DFT results

Ta2Ti2Si3Ge (No. 6) was studied in PET-OMat-S (machine-learned potential), where its formation energy per atom equals -0.35 eV/atom.
WTi3Si4 (Pmm2) (at 2 GPa) was studied in DFT (r2SCAN), where its calculated band-gap energy equals 0.00 eV.